At the DFT-PBEsol level, tetragonal USnO4 (I4_1/amd) shows a ΔHf of -2.3 eV atom⁻¹.

According to DFT (LDA), monoclinic ordered Hf0.5Ti0.5Te2 (P2/c) (remark: doubtful: it includes the strain energy of another functional's geometry) has a ΔHf of -0.7 eV atom⁻¹.